Relaxed structures from a DFT study of these cases:
- a Si dangling bond (backed by two C and one N) with P in place of the Si near the interface of nitrided SiO2 on 4H-SiC(11-20)
- a Si dangling bond (backed by two C and one N) near the interface of nitrided SiO2 on 4H-SiC(11-20)

They can include metastable forms and reference structures, such as a clean host or a free molecule. Learned potentials proposed many of the starting structures, and made any amorphous part.

A periodic cell (C68H3N12O60PSi106, charge -1, net moment 1 μB), relaxed in HSE06:
250
Lattice="10.6618 0 0 0 10.0772 0 0.2082 1.0451 27.3764" pbc="T T T"
Si 2.637 0.169 0.62
C 2.726 2.131 0.581
Si 8.017 0.404 0.746
Si 0.952 2.882 0.659
Si 9.956 5.387 0.698
Si 6.203 7.814 0.732
C 6.306 9.688 0.719
Si 6.265 2.852 0.804
Si 4.594 5.282 0.801
Si 0.943 7.842 0.79
N 7.85 2.151 0.93
N 0.878 4.643 0.869
N 6.215 4.602 0.916
N 4.633 7.033 0.925
N 10.02 7.135 0.916
N 1.01 9.604 0.869
C 0.043 2.126 2.146
C 8.938 4.667 2.134
C 3.624 9.656 2.139
Si 0.081 0.237 2.189
Si 5.38 0.261 2.218
Si 3.584 2.742 2.219
Si 8.913 2.776 2.194
C 3.585 4.639 2.234
Si 1.822 5.271 2.22
Si 7.168 5.282 2.215
C 1.883 7.151 2.231
C 7.214 7.169 2.164
Si 3.654 7.75 2.225
Si 8.988 7.797 2.197
C 8.968 9.699 2.167
C 5.348 2.143 2.26
Si 2.724 0.216 3.724
Si 8.074 0.247 3.747
C 2.695 2.115 3.736
Si 0.921 2.75 3.736
Si 9.827 5.282 3.738
Si 6.306 7.797 3.745
C 0.944 9.685 3.75
C 6.292 9.689 3.738
C 8.067 2.15 3.761
Si 6.275 2.765 3.777
C 0.939 4.643 3.757
C 6.29 4.659 3.768
Si 4.5 5.273 3.776
C 4.525 7.173 3.776
C 9.838 7.183 3.758
Si 0.964 7.792 3.766
Si 0.066 0.238 5.295
Si 5.4 0.238 5.284
C 0.053 2.131 5.28
C 5.385 2.133 5.294
Si 3.604 2.748 5.286
Si 8.943 2.76 5.302
C 3.609 4.639 5.295
C 8.944 4.65 5.278
Si 1.833 5.271 5.296
Si 7.171 5.282 5.301
C 1.849 7.168 5.291
C 7.184 7.176 5.28
Si 3.627 7.795 5.301
Si 8.957 7.799 5.296
C 3.62 9.684 5.268
C 8.951 9.688 5.283
C 2.721 2.131 6.82
C 8.053 2.136 6.832
Si 0.945 2.754 6.826
Si 6.277 2.76 6.833
C 0.947 4.643 6.824
C 6.28 4.649 6.827
Si 4.503 5.275 6.833
Si 9.837 5.279 6.825
C 4.512 7.171 6.829
C 9.844 7.173 6.822
Si 0.958 7.795 6.828
Si 6.288 7.798 6.82
C 0.954 9.684 6.827
C 6.284 9.686 6.814
Si 2.728 10.315 6.822
Si 8.061 10.319 6.829
C 1.848 7.17 8.348
C 7.18 7.174 8.342
C 5.388 2.137 8.354
C 10.72 2.13 8.354
Si 3.612 2.756 8.369
Si 8.945 2.755 8.378
C 3.612 4.646 8.357
C 8.945 4.645 8.354
Si 1.836 5.275 8.364
Si 7.172 5.281 8.364
Si 3.623 7.797 8.368
Si 8.955 7.797 8.361
C 3.619 9.687 8.354
C 8.952 9.686 8.358
Si 0.067 10.315 8.378
Si 5.395 10.321 8.354
C 2.72 2.132 9.9
C 8.054 2.136 9.911
Si 0.94 2.748 9.908
Si 6.279 2.763 9.896
C 0.942 4.638 9.886
C 6.28 4.652 9.888
Si 4.505 5.28 9.896
Si 9.83 5.272 9.901
C 4.521 7.176 9.895
C 9.848 7.169 9.881
Si 0.964 7.792 9.89
Si 6.295 7.803 9.882
C 0.956 9.681 9.915
C 6.289 9.69 9.873
Si 2.731 10.315 9.907
Si 8.067 10.321 9.906
C 10.718 2.124 11.427
C 5.394 2.153 11.412
Si 3.606 2.76 11.448
C 8.926 4.638 11.431
C 3.621 4.654 11.418
Si 1.833 5.253 11.425
Si 7.154 5.288 11.432
C 1.861 7.159 11.395
C 7.186 7.185 11.4
Si 3.636 7.798 11.441
Si 8.973 7.801 11.423
C 3.625 9.693 11.44
C 8.949 9.694 11.437
Si 5.41 10.334 11.408
Si 8.944 2.745 11.475
Si 10.73 10.307 11.483
Si 9.842 5.265 12.949
C 9.896 7.158 12.937
Si 1.003 7.775 12.949
C 6.311 9.706 12.937
C 2.684 2.143 12.997
C 8.041 2.155 13.036
Si 0.881 2.685 13.039
Si 6.269 2.784 12.987
C 0.927 4.61 12.957
C 6.257 4.675 12.994
Si 4.478 5.29 12.979
C 4.559 7.176 13
Si 6.327 7.814 12.957
Si 2.703 10.337 12.984
Si 8.101 10.316 13.023
C 0.965 9.643 13.051
N 5.215 2.134 14.228
N 2.022 7.091 14.211
N 7.321 7.168 14.247
N 10.713 1.942 14.317
N 3.486 4.62 14.286
N 9.029 9.575 14.336
Si 5.345 10.46 14.345
Si 3.638 2.865 14.432
Si 1.872 5.358 14.381
Si 7.223 5.406 14.44
Si 8.942 7.823 14.408
C 8.952 4.684 14.508
Si 3.584 7.821 14.457
C 3.651 9.685 14.457
Si 10.627 10.359 14.551
P 8.554 2.852 14.717
H 3.139 10.047 15.357
O 6.326 10.115 15.575
O 0.905 5.154 15.7
O 9.633 7.095 15.714
O 6.406 5.048 15.787
Si 9.965 5.486 15.871
O 4.163 7.334 15.899
O 3.163 2.525 15.975
O 0.431 9.854 16.088
O 4.127 4.697 17.122
Si 5.704 5.083 17.209
Si 6.367 10.019 17.151
Si 3.327 3.322 17.384
O 9.54 5.068 17.383
Si 4.602 7.612 17.42
O 5.101 9.134 17.618
O 7.728 9.321 17.605
Si 0.504 9.967 17.7
O 6.401 1.407 17.777
O 5.786 6.58 17.803
O 0.369 1.433 18.139
O 1.894 3.556 18.065
O 6.394 4.013 18.2
O 1.917 9.447 18.303
O 3.383 7.349 18.448
O 4.217 2.518 18.488
O 10.048 9.153 18.57
Si 5.824 2.585 18.678
Si 0.926 2.66 18.994
Si 9.865 5.029 18.954
Si 8.502 9.291 19.008
O 0.426 6.039 19.316
Si 2.716 8.508 19.343
O 10.308 3.547 19.42
O 7.881 8.04 19.822
O 8.611 5.504 19.88
O 8.244 10.6 19.942
O 3.924 9.295 20.072
O 6.304 2.367 20.195
O 1.778 2.188 20.288
O 1.777 7.893 20.515
Si 0.65 6.773 20.739
Si 8.427 6.861 20.758
Si 7.186 1.236 20.938
O 9.893 7.381 21.239
O 6.118 10.189 21.442
Si 4.545 9.792 21.465
Si 2.33 1.849 21.745
O 3.714 1.042 21.826
O 1.026 5.701 21.902
O 7.462 6.613 22.024
O 8.031 1.985 22.107
O 1.164 0.99 22.485
O 4.314 8.611 22.546
O 2.656 3.166 22.638
O 9.667 4.124 22.665
Si 8.31 3.283 23.039
O 6.989 4.228 22.961
Si 0.175 5.157 23.168
Si 6.84 5.809 23.293
O 5.307 6.328 23.558
Si 4.942 7.903 23.845
O 10.189 6.367 23.993
O 6.396 8.54 24.074
Si 1.021 10.856 24.078
Si 2.321 3.396 24.201
O 1.202 4.541 24.243
O 1.903 9.6 24.537
O 10.136 10.733 24.456
O 8.567 2.78 24.563
O 7.697 5.999 24.666
O 1.652 2.067 24.826
O 7.563 10.521 25.032
O 3.596 3.754 25.109
Si 9.103 6.664 25.127
O 4.003 8.241 25.133
O 8.889 8.262 25.064
Si 8.889 1.339 25.204
Si 7.434 8.934 25.216
Si 2.846 9.184 25.779
Si 4.044 3.995 26.64
O 9.541 6.133 26.592
O 6.91 8.405 26.64
O 3.389 10.497 26.627
O 9.16 1.336 26.789
O 5.595 3.476 26.849
H 0.424 3.621 26.796
O 1.889 8.379 26.804
O 4.119 5.62 26.866
H 5.976 11.079 27.206

A periodic cell (C68H3N12O60PSi106, charge -2), relaxed in HSE06:
250
Lattice="10.6618 0 0 0 10.0772 0 0.2082 1.0451 27.3764" pbc="T T T"
Si 2.641 0.168 0.623
C 2.729 2.129 0.58
Si 8.02 0.403 0.749
Si 0.956 2.88 0.662
Si 9.959 5.385 0.701
Si 6.207 7.812 0.736
C 6.31 9.687 0.719
Si 6.267 2.85 0.805
Si 4.598 5.28 0.802
Si 0.947 7.84 0.792
N 7.853 2.15 0.927
N 0.883 4.642 0.866
N 6.219 4.601 0.912
N 4.637 7.032 0.922
N 10.024 7.134 0.913
N 1.014 9.603 0.867
C 0.046 2.124 2.144
C 8.942 4.665 2.133
C 3.628 9.655 2.137
Si 0.085 0.235 2.191
Si 5.385 0.259 2.22
Si 3.589 2.741 2.221
Si 8.916 2.773 2.196
C 3.59 4.638 2.232
Si 1.826 5.269 2.221
Si 7.172 5.279 2.216
C 1.888 7.149 2.228
C 7.219 7.166 2.162
Si 3.659 7.747 2.226
Si 8.993 7.795 2.199
C 8.972 9.697 2.166
C 5.351 2.142 2.258
Si 2.729 0.215 3.727
C 2.7 2.113 3.733
Si 0.925 2.748 3.739
Si 9.831 5.279 3.741
Si 6.311 7.795 3.748
C 0.949 9.683 3.747
C 6.297 9.687 3.735
Si 8.079 0.245 3.751
C 8.071 2.147 3.758
Si 6.28 2.763 3.78
C 0.944 4.641 3.754
C 6.295 4.657 3.765
Si 4.505 5.27 3.777
C 4.531 7.171 3.772
C 9.843 7.18 3.755
Si 0.969 7.79 3.768
Si 0.071 0.236 5.298
Si 5.405 0.236 5.287
C 0.058 2.129 5.277
C 5.39 2.131 5.292
Si 3.609 2.746 5.288
Si 8.948 2.757 5.305
C 3.614 4.637 5.291
C 8.949 4.647 5.274
Si 1.838 5.268 5.298
Si 7.176 5.279 5.303
C 1.855 7.166 5.287
C 7.189 7.173 5.276
Si 3.633 7.793 5.303
Si 8.962 7.796 5.299
C 3.626 9.682 5.264
C 8.957 9.685 5.279
C 2.728 2.128 6.815
C 8.059 2.133 6.827
Si 0.951 2.751 6.83
Si 6.282 2.757 6.84
C 0.952 4.64 6.819
C 6.285 4.646 6.821
Si 4.508 5.272 6.835
Si 9.842 5.275 6.829
C 4.519 7.169 6.824
C 9.85 7.169 6.817
Si 0.964 7.792 6.83
Si 6.294 7.796 6.823
C 0.96 9.681 6.822
C 6.29 9.684 6.811
Si 2.735 10.313 6.825
Si 8.067 10.316 6.833
C 8.949 4.641 8.349
C 1.855 7.165 8.342
C 7.186 7.171 8.336
C 3.626 9.684 8.348
C 0.065 2.126 8.351
C 5.397 2.136 8.354
Si 3.62 2.753 8.372
Si 8.95 2.75 8.384
C 3.618 4.644 8.351
Si 1.841 5.27 8.368
Si 7.177 5.276 8.365
Si 3.629 7.795 8.371
Si 8.961 7.793 8.363
C 8.959 9.681 8.353
Si 0.073 10.312 8.381
Si 5.402 10.322 8.361
C 2.73 2.13 9.892
C 8.065 2.13 9.907
Si 0.949 2.741 9.916
Si 6.287 2.758 9.92
C 0.945 4.631 9.879
C 6.285 4.649 9.877
Si 4.512 5.277 9.897
Si 9.834 5.264 9.906
C 4.527 7.175 9.889
C 9.855 7.161 9.874
Si 0.969 7.787 9.89
Si 6.301 7.805 9.884
C 0.965 9.676 9.908
C 6.295 9.691 9.871
Si 2.739 10.315 9.909
Si 8.074 10.318 9.911
C 10.728 2.117 11.426
C 5.412 2.164 11.433
Si 3.634 2.756 11.445
C 8.925 4.631 11.426
C 3.62 4.652 11.406
Si 1.834 5.243 11.424
Si 7.151 5.29 11.427
C 1.868 7.149 11.384
C 7.193 7.187 11.391
Si 3.64 7.799 11.44
Si 8.979 7.794 11.422
C 3.635 9.692 11.433
C 8.958 9.681 11.429
Si 5.421 10.353 11.416
Si 8.952 2.733 11.485
Si 10.735 10.301 11.486
C 9.898 7.146 12.93
Si 1.003 7.763 12.939
C 6.32 9.704 12.934
C 2.701 2.142 12.967
C 8.068 2.124 13.007
C 0.926 4.602 12.95
C 6.243 4.711 12.962
Si 4.477 5.294 12.964
Si 9.832 5.25 12.957
C 4.558 7.18 12.996
Si 6.333 7.816 12.958
C 0.971 9.621 13.034
Si 2.7 10.337 12.975
Si 8.118 10.317 13.025
Si 0.898 2.667 13.055
Si 6.343 2.829 13.092
N 5.194 2.113 14.227
N 2.022 7.081 14.203
N 7.318 7.18 14.243
N 3.488 4.615 14.275
N 9.045 9.569 14.332
Si 5.34 10.455 14.332
N 0.199 1.907 14.357
Si 3.634 2.855 14.413
Si 1.869 5.347 14.372
Si 7.215 5.389 14.425
Si 3.578 7.82 14.45
Si 8.941 7.82 14.402
C 3.646 9.679 14.449
C 8.935 4.705 14.508
Si 10.65 10.364 14.549
P 8.228 2.947 14.725
H 3.134 10.051 15.345
O 6.307 10.097 15.575
O 0.91 5.153 15.7
O 9.642 7.096 15.71
O 6.36 5.15 15.785
Si 9.962 5.48 15.849
O 4.147 7.341 15.907
O 3.154 2.529 15.966
O 0.428 9.82 16.1
O 4.101 4.707 17.131
Si 6.351 10.013 17.145
Si 5.677 5.106 17.202
Si 3.313 3.323 17.367
O 9.546 5.078 17.379
Si 4.577 7.619 17.426
O 5.083 9.139 17.635
O 7.707 9.31 17.614
Si 0.486 9.967 17.697
O 6.395 1.397 17.785
O 5.744 6.584 17.852
O 0.335 1.431 18.149
O 1.884 3.549 18.064
O 6.382 4.018 18.172
O 1.897 9.476 18.339
O 4.207 2.522 18.477
O 3.348 7.364 18.45
O 10.036 9.15 18.584
Si 5.814 2.593 18.656
Si 9.864 5.037 18.942
Si 0.908 2.66 18.985
Si 8.489 9.294 19.007
O 0.425 6.045 19.323
O 10.304 3.559 19.429
Si 2.698 8.521 19.351
O 7.873 8.054 19.844
O 8.61 5.512 19.876
O 8.234 10.608 19.941
O 3.914 9.297 20.083
O 6.296 2.386 20.181
O 1.761 2.191 20.288
O 1.77 7.901 20.535
Si 0.646 6.776 20.743
Si 8.425 6.863 20.757
Si 7.174 1.253 20.922
O 9.888 7.375 21.255
O 6.108 10.211 21.444
Si 4.538 9.804 21.465
Si 2.318 1.855 21.739
O 3.702 1.049 21.834
O 1.027 5.704 21.91
O 7.461 6.609 22.028
O 8.021 1.996 22.1
O 1.156 0.994 22.488
O 2.645 3.17 22.638
O 4.317 8.624 22.553
O 9.66 4.131 22.67
Si 8.304 3.285 23.037
O 6.982 4.229 22.974
Si 10.835 5.16 23.169
Si 6.839 5.813 23.296
O 5.306 6.333 23.561
Si 4.944 7.909 23.845
O 10.19 6.369 23.998
O 6.4 8.541 24.075
Si 1.021 10.857 24.079
Si 2.316 3.398 24.202
O 1.195 4.54 24.248
O 1.905 9.602 24.537
O 10.137 10.731 24.46
O 8.567 2.778 24.56
O 7.695 6.004 24.67
O 1.652 2.067 24.829
O 7.563 10.522 25.033
O 3.593 3.756 25.109
Si 9.103 6.665 25.132
O 4.006 8.245 25.135
O 8.891 8.264 25.068
Si 8.89 1.34 25.205
Si 7.436 8.935 25.218
Si 2.848 9.187 25.781
Si 4.046 3.994 26.642
O 9.542 6.132 26.594
O 6.911 8.405 26.64
O 3.392 10.499 26.625
O 9.162 1.337 26.788
O 5.597 3.476 26.847
H 0.432 3.62 26.796
O 1.891 8.38 26.802
O 4.123 5.62 26.864
H 5.98 11.077 27.206
